r2SCAN meta-GGA predicts that the vacancy-fluorine pair (Va_Si–Fᵢ) in 4H-silicon carbide (4H polytype, charge -1, Cs symmetry, atom: the defect's F, with 1 C as neighbours) (remark: the ground state's spin is unsure) has a highest single-atom vibrational wavenumber with all other atoms frozen of 618 cm⁻¹, an Einstein-oscillator wavenumber ν̃_E for one atom vibrating along its second-stiffest axis in an otherwise rigid lattice of 227 cm⁻¹ and an Einstein-oscillator wavenumber ν̃_E for one atom vibrating along its axis of smallest force constant in an otherwise rigid lattice of 212 cm⁻¹.
r2SCAN meta-GGA gives the germanium-silicon pair (Ge_Al–Si_Al) in wurtzite aluminum nitride (space group P6₃mc, no. 186) (charge -2, Cs symmetry, atom: the defect's Si, with 4 N as neighbours) a highest single-atom vibrational wavenumber with all other atoms frozen of 658 cm⁻¹, an Einstein-oscillator wavenumber ν̃_E for one atom vibrating along its second-stiffest axis in an otherwise rigid lattice of 535 cm⁻¹ and an Einstein-oscillator wavenumber ν̃_E for one atom vibrating along its axis of smallest force constant in an otherwise rigid lattice of 495 cm⁻¹.
r2SCAN meta-GGA gives a vacancy of Ga next to interstitial H in zinc-blende GaAs (space group F-43m) (charge -2, C3v symmetry, atom: the defect's H, with 1 As as neighbours) a highest single-atom vibrational wavenumber with all other atoms frozen of 2152 cm⁻¹, an Einstein-oscillator wavenumber ν̃_E for one atom vibrating along its second-stiffest axis in an otherwise rigid lattice of 523 cm⁻¹ and an Einstein-oscillator wavenumber ν̃_E for one atom vibrating along its axis of smallest force constant in an otherwise rigid lattice of 519 cm⁻¹.
r2SCAN meta-GGA predicts that the carbon-nitrogen pair (C_O–N_O) in HfO₂ (hafnium oxide) (space group Pca2₁, no. 29) (charge +1, at a 4-fold site of O, C1 symmetry, atom: the defect's N, with 1 C and 4 Hf as neighbours) has a highest single-atom vibrational wavenumber with all other atoms frozen of 944 cm⁻¹, an Einstein-oscillator wavenumber ν̃_E for one atom vibrating along its second-stiffest axis in an otherwise rigid lattice of 611 cm⁻¹ and an Einstein-oscillator wavenumber ν̃_E for one atom vibrating along its axis of smallest force constant in an otherwise rigid lattice of 360 cm⁻¹.